Simulation summary

r²SCAN predicts that the (102) surface of tetragonal AlGaHgSiAs4 in P-421m has a surface energy of 0.66 J/m2.
r²SCAN+rVV10 predicts that the (110) surface of Cs2TlAs3P4 in Cc (remark: may be polar) has a surface energy of 0.30 J/m2.
r²SCAN gives the (10-17) surface of rhombohedral MoScC2 in R-3m (remark: perhaps lowered by a distortion) a surface energy of 1.95 J/m2.
r²SCAN gives the (110) surface of orthorhombic CdAg2SiTe4 in Pmn21 a surface energy of 0.18 J/m2.
r²SCAN predicts that the (213) surface of chalcopyrite-type CuPN2 (remark: may be polar) has a surface energy of 1.61 J/m2.
r²SCAN+rVV10 gives the (110) surface of Ga2Ti2TaNbO12 in Cmm2 a surface energy of 1.33 J/m2.
r²SCAN+rVV10 gives the (01-12) surface of TlI3 in P-3c1 a surface energy of 0.24 J/m2.
r²SCAN predicts that the (010) surface of orthorhombic AlInF4 in Pnma (remark: may be polar) has a surface energy of 1.64 J/m2.